O4TiZr (Pnnm) was studied in r2SCAN+rVV10, where its cell volume per atom equals 12.8 A^3/atom. CaSe2 (Pnnm) was studied in PBE, where its cell volume per atom equals 29.7 A^3/atom. Within r2SCAN+U, CuNiO6Te2 (P21/c) (remark: the magnetic order is undecided) is found to have a total magnetic moment per atom of 0.00 μB/atom. BCrLiO4 (I-4) was studied in PBE, where its total magnetic moment per atom equals 0.00 μB/atom. Within r2SCAN+U, Fe2Mn5O8 (I-4m2) is found to have a formation energy of -1.80 eV per atom. Li2ReIrB2 (Fdd2) was studied in r²SCAN, where its volumetric mass density equals 9.21 g/cm³, its E_compound − E_competing phases equals 145 meV/atom, its energy of cohesion equals 5.30 eV per atom and its DOS(EF) equals 0.39 per eV per atom. Within r²SCAN, MgO4Sc2 (Cmcm) is found to have a volumetric mass density of 3.88 g/cm³, an E_compound − E_competing phases of 131 meV/atom and an energy of cohesion of 6.49 eV per atom. Co3O8Sr2 (P-1) (element: Li) was studied in derived from the filling of voids (a learned potential's choice of filling), where its specific capacity Q at full Li insertion equals 55 mAh/g. Within r²SCAN, EuNiSn2 (Cmcm) is found to have a shear modulus G of 31 GPa and a Young's modulus of 79 GPa. F5RbTl4 (I4/m) was studied in r2SCAN+rVV10, where its total magnetic moment per atom equals 0.00 μB/atom. Within r2SCAN+rVV10, IO2PbSb (Cmcm) is found to have a cell volume per atom of 21.6 A^3/atom. Li3PS4 (I-42m) was studied in r2SCANh, where its cell volume per atom equals 19.5 A^3/atom. cubic F6K2Si was studied in HSE06, where its electronic contribution to the dielectric constant equals 1.79, its min ω_opt(Γ) equals 34 cm-1 and its maximum phonon frequency ω_max at Γ (with NAC) equals 810 cm-1. Within r2SCAN+rVV10, Cl2ISb (Pnma) is found to have a formation energy of -0.83 eV per atom. CsRbHfF6 (Cc) was studied in r²SCAN, where its volumetric mass density equals 5.64 g/cm³, its E_compound − E_competing phases equals 28 meV/atom and its energy of cohesion equals 5.13 eV per atom. TaV3P4 (P-3m1) was studied in r²SCAN, where its formation energy equals -0.89 eV per atom. Within r²SCAN, V2ClF5 (Imm2) is found to have a total magnetic moment per atom of 0.00 μB/atom. Within PBE, β-OPPrZn (R-3m) is found to have a cell volume per atom of 18.4 A^3/atom. Within r2SCAN+U, MnNbO6Sb (P42nm) is found to have an E_compound − E_competing phases of 30 meV/atom. Within r²SCAN, F5K2Sb (Cmcm) is found to have a formation energy of -2.83 eV per atom. Within r²SCAN, Lu2Ru3Zn3 (R-3m) is found to have a shear modulus G of 37 GPa and a Young's modulus of 102 GPa. AlLiP2 (P-421m) was studied in r2SCANh, where its total magnetic moment per atom equals 0.00 μB/atom. Within BEEF-vdW, BiMnO2(OH) (Cc) is found to have a maximum on-site magnetic moment of 4.01 μB, a magnetisation μ0M of 0.00 T and an energy by which FM order is favored over the best competing order of -54 meV per magnetic atom. BaGa2Mg2N4 (P4/m) was studied in r²SCAN, where its total magnetic moment per atom equals 0.00 μB/atom.